Computed values

## α-cristobalite SiO2(101) with 4.9 single silanols per nm², C atom (in C9H17N2O3Ti; bonded to H and 2 C; C-C 1.34 to 1.47 Å) of the adsorbed product of the step O-Ti(C5H5)(NMe2)2* + O3 → O-Ti(NMe2)2(C5H5O3)* (earlier: TiCp(NMe2)3 binds at O-H and loses NMe2 as HNMe2), coverage 0.61 per nm²
r2SCAN ΔSCF on r2SCAN+rVV10 geometries results
remark: not checked against measurements; the product may have lower forms
core-level C 1s binding-energy shift (relative to C bonded to H, 2 C and Ti in gaseous TiCp(NMe2)3): 0.67 eV
initial-state part of the C 1s shift (relative to C bonded to H, 2 C and Ti in gaseous TiCp(NMe2)3): 0.98 eV
final-state (screening) part of the C 1s shift (relative to C bonded to H, 2 C and Ti in gaseous TiCp(NMe2)3): -0.31 eV